Computed values

compound & space group & system & method & longest distance from Ti to its first shell of neighbours [Å] & change in volume [%] \\
\hline
orthorhombic magnesium zirconium titanium oxide MgZrTiO5 & Cmc21 & external pressure of 2 GPa & r²SCAN & 2.173 & -1.218 \\